Simulation summary

[r²SCAN] WCr2PtP (P4/mmm): formation energy = 0.53 eV per atom